Sr2LaN2Cl in P-3m1 | hybrid DFT (HSE06) | calculated direct band gap 2.02 eV